1. bare Rh(111), Cl atom (in ClIn; bonded to In) of reacted InCl3 (split into ClIn (on Rh) and 2 × Cl (on Rh)), coverage 1.01 per nm²: r2SCAN+rVV10 (remark: other products may be lower) bond distance R(Cl–In) 2.31 angstrom, vertical position with respect to the top non-H surface atom prior to adsorption 4.5 angstrom